DFT results

crystal, symmetry, method, result
TeSe2, "C2/m, #12", r2SCAN+rVV10, average Bader charge of Te 0.43 e; average Bader charge of Se -0.21 e
Dy3SnC, "Pm-3m, #221", DFT (r2SCAN), average Bader charge of Dy 1.45 e; average Bader charge of Sn -2.12 e; average Bader charge of C -2.22 e
ZnFe2F6, "P21/c, #14", r2SCAN+U, average Bader charge of Zn 1.51 e; average Bader charge of Fe 1.61 e; average Bader charge of F -0.79 e
CeV2O5, "Cmcm, #63", r2SCAN+U, average Bader charge of Ce 2.21 e; average Bader charge of V 2.05 e; average Bader charge of O -1.26 e
Co2TiSi, Fm-3m, DFT (r2SCAN), average Bader charge of Co -0.56 e; average Bader charge of Ti 1.38 e; average Bader charge of Si -0.26 e
Ca3MgCu3, "P21/m, #11", DFT (r2SCAN), average Bader charge of Ca 1.18 e; average Bader charge of Mg 1.22 e; average Bader charge of Cu -1.59 e
Mg5ZrAu4, "P4/mmm, #123", DFT (r2SCAN), average Bader charge of Mg 1.53 e; average Bader charge of Zr -0.81 e; average Bader charge of Au -1.71 e
Fr2LiYbI6, "Fm-3m, #225", r2SCAN+rVV10, average Bader charge of Fr 0.85 e; average Bader charge of Li 0.91 e; average Bader charge of Yb 1.77 e; average Bader charge of I -0.73 e
Ba3SrCu, P21/m, DFT (r2SCAN), average Bader charge of Ba 0.42 e; average Bader charge of Sr -0.21 e; average Bader charge of Cu -1.04 e
Sc2Ru3Ga2, "C2/m, #12", DFT (r2SCAN), average Bader charge of Sc 1.53 e; average Bader charge of Ru -1.06 e; average Bader charge of Ga 0.05 e
CuFe2Cl6, "Cc, #9", r2SCAN+U+rVV10, average Bader charge of Cu 0.95 e; average Bader charge of Fe 1.36 e; average Bader charge of Cl -0.61 e
NiPd4ZnGa2, "P4/mmm, #123", DFT (r2SCAN), average Bader charge of Ni 0.16 e; average Bader charge of Pd -0.47 e; average Bader charge of Zn 0.52 e; average Bader charge of Ga 0.60 e
Gd2Sc2Ga2O, I4/mmm, DFT (r2SCAN), average Bader charge of Gd 1.40 e; average Bader charge of Sc 1.48 e; average Bader charge of Ga -2.13 e; average Bader charge of O -1.51 e
Y2FeRhGa4, Amm2, DFT (r2SCAN), average Bader charge of Y 1.65 e; average Bader charge of Fe -0.36 e; average Bader charge of Rh -1.23 e; average Bader charge of Ga -0.43 e
YSiO2N, Cmcm, DFT (r2SCAN), average Bader charge of Y 2.27 e; average Bader charge of Si 3.26 e; average Bader charge of O -1.61 e; average Bader charge of N -2.31 e
Rb6NbI12, "R-3, #148", r2SCAN+rVV10, average Bader charge of Rb 0.83 e; average Bader charge of Nb 1.81 e; average Bader charge of I -0.57 e
K6PtF12, "R-3, #148", DFT (r2SCAN), average Bader charge of K 0.90 e; average Bader charge of Pt 2.02 e; average Bader charge of F -0.62 e
C9H24Al2N2, "P2/c, #13", r2SCAN+rVV10, average Bader charge of N -1.23 e; average Bader charge of H 0.01 e; average Bader charge of Al 2.38 e; average Bader charge of C -0.28 e
BaZr2F10, "C2/c, #15", DFT (r2SCAN), average Bader charge of Ba 1.79 e; average Bader charge of Zr 2.88 e; average Bader charge of F -0.76 e
Sc8Ga2Al, Immm, DFT (r2SCAN), average Bader charge of Sc 1.01 e; average Bader charge of Ga -2.69 e; average Bader charge of Al -2.67 e
Ag2Ta2(P2O7)3, "P63/m, #176", DFT (r2SCAN), average Bader charge of Ag 0.79 e; average Bader charge of Ta 3.18 e; average Bader charge of P 3.89 e; average Bader charge of O -1.49 e
YRh4P2, "P42/mnm, #136", DFT (r2SCAN), average Bader charge of Y 1.80 e; average Bader charge of Rh -0.27 e; average Bader charge of P -0.36 e
Sc6Rh2O, "P21/c, #14", DFT (r2SCAN), average Bader charge of Sc 1.34 e; average Bader charge of Rh -3.24 e; average Bader charge of O -1.55 e
CoFeSe4, "P2/m, #10", r2SCAN+rVV10, average Bader charge of Co 0.56 e; average Bader charge of Fe 0.87 e; average Bader charge of Se -0.36 e
LaMgRh4, F-43m, DFT (r2SCAN), average Bader charge of La 1.42 e; average Bader charge of Mg 1.58 e; average Bader charge of Rh -0.75 e
Rb2US3, "C2/m, #12", r2SCAN+rVV10, average Bader charge of Rb 0.80 e; average Bader charge of U 2.12 e; average Bader charge of S -1.24 e
La3Hf2O4N3, "Imm2, #44", DFT (r2SCAN), average Bader charge of La 2.00 e; average Bader charge of Hf 2.50 e; average Bader charge of O -1.41 e; average Bader charge of N -1.80 e
pyrochlore Lu2Ir2O7, -, DFT (r2SCAN), average Bader charge of Lu 2.25 e; average Bader charge of Ir 1.81 e; average Bader charge of O -1.16 e
ScHf3, "Pmm2, #25", DFT (r2SCAN), average Bader charge of Sc 1.21 e; average Bader charge of Hf -0.40 e
ScHf2Rh3, "P4/mmm, #123", DFT (r2SCAN), average Bader charge of Sc 1.58 e; average Bader charge of Hf 1.63 e; average Bader charge of Rh -1.61 e
Y2RhCuGa4, Amm2, DFT (r2SCAN), average Bader charge of Y 1.65 e; average Bader charge of Rh -1.30 e; average Bader charge of Cu -0.71 e; average Bader charge of Ga -0.33 e
FrAgHfTe3, "P21/m, #11", r2SCAN+rVV10, average Bader charge of Fr 0.78 e; average Bader charge of Ag 0.06 e; average Bader charge of Hf 1.86 e; average Bader charge of Te -0.90 e